rhombohedral AlIn6Sb7 [R3] | HSE06 | V/N: 34.1 A^3/atom
rhombohedral Hg3STe3Zn [R3m], +3.6% shear strain between [11-20] and [0001] | r2SCANh | calculated band gap Eg: 0.56 eV
monoclinic HfNi3PdSb4Zr2 [Pm] | TPSS | density of electronic states g(E) within roughly 0.4 eV on either side of the Fermi level: 0.489 states/eV per atom
orthorhombic CrTa11 [Cmmm] | r²SCAN | lattice parameter along the a axis: 4.634 angstrom | length of lattice vector b: 13.88 angstrom | c-axis lattice parameter: 6.559 angstrom | density: 16.08 g/cm³ | average nearest-neighbor distance ⟨dNN⟩: 2.788 angstrom | minimum first-shell distance around Cr: 2.742 angstrom
Cd3Zn2Se4Te [R3m] | Stillinger-Weber (force field) | GH: 27.98 GPa | VRH-averaged elastic modulus E: 72.33 GPa | C11: 101.8 GPa | C12: 41.21 GPa | C13: 35.10 GPa | C33: 97.13 GPa
tetragonal Pd5SeY [P4/mmm] | LDA | density of electronic states g(E) within roughly 0.2 eV on either side of the Fermi level: 0.480 states/eV per atom
monoclinic C4H4Cl2HgN2 [C2/c] | HSE06+D3(BJ) | elastic Debye temperature θD: 162.1 K
monoclinic CdMg3Te6Zn2 [Cm] | HSE06 | enthalpy of formation: -0.81 eV atom⁻¹
tetragonal Bi5Eu2In [I4/mmm] | PET-OMat-S (machine-learned potential) (remark: not the ground state) | bulk elastic modulus: 44 GPa
orthorhombic ReS8WZr2 [Pmm2] | r2SCAN-L (remark: doubtful: it includes the strain energy of another functional's geometry) | enthalpy of formation: -1.08 eV atom⁻¹
InBiSe2 [R3m], +1% uniaxial strain along [1-100] | DSH (remark: doubtful: the k-points may have missed a band edge, or a crossing of bands) | calculated lowest direct band-gap energy E_dir: 0.594 eV
trigonal Cd3Hg3SSe5 [P3m1] | PET-OMat-S (machine-learned potential) | minimum optical phonon frequency ω_min at the Γ point (imaginary modes negative): 19.02 cm^-1
tetragonal Au4Ca2GaZn3 [P-4m2], -4.5% uniaxial strain along [110] | MS-B86bl | density of electronic states g(E) within roughly 0.2 eV on either side of the Fermi level: 0.390 states/eV per atom
N-Nb2O5 [C2/m], -2% biaxial strain in the (001) plane | PBEsol | energy difference ΔE with respect to the unstrained lattice: 13.96 meV atom⁻¹ | average in-plane stress (σxx + σyy)/2 (tensile > 0): -7.906 GPa
Ge2H7NS [Cc] | r2SCAN+rVV10 | electron effective mass m*: 0.59 m₀
hexagonal Ge4HfPd6 [P-6m2] | vdW-DF2 | enthalpy of formation: -0.32 eV atom⁻¹